DFT results

According to r²SCAN+rVV10, the reaction O-H* + AlMe3 → O-AlMe2* + CH4 (AlMe3 = trimethylaluminium) on native-oxide model for ruthenium consisting of a disordered RuO₂ layer on Ru(0001) with 3.8 OH per square nanometre (simulation cell cross-section 1.57 nm²) (remark: one patch of a glass that a learned potential made; the reference surface relaxed to a lower form) has a dTS(H–C) of the bond formed in the reaction of 1.40 Å, a dTS(Al–O) of the bond formed in the reaction of 1.81 Å, a dTS(O–H) of the bond cleaved in the reaction of 1.23 Å, a dTS(Al–C) of the bond cleaved in the reaction of 2.13 Å and a lower bound for the imaginary normal-mode frequency of the first-order saddle point of 1110 cm-1. According to transition-state theory on optB88-vdW//r²SCAN+rVV10, the reaction [C6H6N]* + Ru(tmm)(CO)3 → [C6H6N]Ru(tmm)(CO)2* + CO (Ru(tmm)(CO)3 = tricarbonyl(trimethylenemethane)ruthenium) at a full inhibitor layer of aniline (bound by aniline + OH* → C6H6N* + H2O; 2.7 per nm²), less one molecule per cell, on amorphous MoO₃ with 4.1 OH/nm² (model of the native oxide on Mo) (1.46 nm² supercell, gas pressure 10 Pa) (remark: not checked against measurements; a structure isn't fully relaxed; from a constrained structure, not a true saddle; one patch of a glass that a learned potential made; with estimated vibrations) has a log10 of the first-order rate constant for reaction of the adsorbed species, in s⁻¹, at 250 °C of -9.9.